DFT results

Task: estimate the rev-vdW-DF2 with spin-orbit coupling result for a 5-layer-thick WS2 film stacked AbA-BcB-AbA-BaB-AbA (stacking listed bottom to top, anions in uppercase) (remark: not checked against measurements).
Answer: conduction band minimum relative to the vacuum above (at 0.53 of the way from Γ to K) -4.361 eV, share of the conduction band minimum on layer 1 from the bottom 11 %, share of the conduction band minimum on layer 2 from the bottom 22 %, share of the conduction band minimum on layer 3 from the bottom 41 %, share of the conduction band minimum on layer 4 from the bottom 16 % and share of the conduction band minimum on layer 5 from the bottom 10 %

Task: estimate the r2SCAN+rVV10 result for a parallel bilayer of BN in Ab Bc stacking (at -2% biaxial strain, sites lettered from the bottom, anions in capitals) (remark: not checked against measurements; the conduction edge is a shallow state that may depend on the vacuum's width).
Answer: conduction band minimum relative to the vacuum above (at Γ) -0.729 eV, share of the conduction band minimum on layer 1 from the bottom 45 % and share of the conduction band minimum on layer 2 from the bottom 55 %

Task: estimate the rev-vdW-DF2 with spin-orbit coupling result for a 5-layer stack of MoS2 in AbA BcB AbA BaB CbC stacking (stacking listed bottom to top, anions in uppercase) (remark: not checked against measurements).
Answer: conduction band minimum relative to the vacuum above (at 0.53 of the way from Γ to K) -4.523 eV, share of the conduction band minimum on layer 1 from the bottom 4 %, share of the conduction band minimum on layer 2 from the bottom 11 %, share of the conduction band minimum on layer 3 from the bottom 31 %, share of the conduction band minimum on layer 4 from the bottom 34 % and share of the conduction band minimum on layer 5 from the bottom 19 %

Q: What does HSE06 on r2SCAN+rVV10 geometries give for a 5-layer stack of WSe2 in AbA BaB CbC BaB AbA stacking (stacking listed bottom to top, anions in uppercase) (remark: not checked against measurements)?
A: The conduction band minimum relative to the vacuum above (at 0.53 of the way from Γ to K) is -3.623 eV, the share of the conduction band minimum on layer 1 from the bottom is 9 %, the share of the conduction band minimum on layer 2 from the bottom is 23 %, the share of the conduction band minimum on layer 3 from the bottom is 35 %, the share of the conduction band minimum on layer 4 from the bottom is 23 % and the share of the conduction band minimum on layer 5 from the bottom is 9 %.